Within HSE06 with spin–orbit coupling, p-type carriers in Tl3BSe3 (space group P21/m) is found to have a highest power factor over relaxation time (300 K) of 5.9 ×10¹⁰ W/(m K² s), a highest power factor over relaxation time (600 K) of 14 ×10¹⁰ W/(m K² s) and a highest power factor over relaxation time (900 K) of 25 ×10¹⁰ W/(m K² s).
Within HSE06 with spin–orbit coupling, p-type carriers in gallium aluminum arsenide Ga7AlAs8 (space group F-43m) is found to have a highest power factor over relaxation time (with a coefficient of at least 100 microvolt per K, 300 K) of 6.1 ×10¹⁰ W/(m K² s) and a highest power factor over relaxation time (with a coefficient of at least 100 microvolt per K, 600 K) of 28 ×10¹⁰ W/(m K² s).
Electrons in Mg5Se4S (space group Immm) was studied in r2SCAN with spin–orbit coupling, where its highest power factor over relaxation time (300 K) equals 7.3 ×10¹⁰ W/(m K² s), its highest power factor over relaxation time (600 K) equals 19 ×10¹⁰ W/(m K² s) and its highest power factor over relaxation time (900 K) equals 33 ×10¹⁰ W/(m K² s).
Within DFT-HSE06, electron carriers in SrGeO3 (strontium metagermanate) (space group P-1) is found to have a highest power factor over relaxation time (300 K) of 2.7 ×10¹⁰ W/(m K² s), a highest power factor over relaxation time (600 K) of 7.5 ×10¹⁰ W/(m K² s) and a highest power factor over relaxation time (900 K) of 14 ×10¹⁰ W/(m K² s).